Crystal; System; Theory; Remark; log10 of the forward rate coefficient in s⁻¹ at 200 °C; log10 of the forward rate coefficient in s⁻¹ at 300 °C; log10 of the forward rate coefficient in s⁻¹ at 400 °C; Common logarithm of the rate constant of the back reaction in s⁻¹ per site, at 300 °C and unit coverages
reaction Ir(acac)2* → Ir(CH3C(O)CHC(CH2)O)(acac)* + H* on Al/Ir-terminated IrAl(110); acac: acetylacetonate; harmonic transition-state theory on r²SCAN+rVV10//rev-vdW-DF2; the same calculation in rev-vdW-DF2 missed its lab check on barriers; 9.5; 10.0; 10.4; 1.6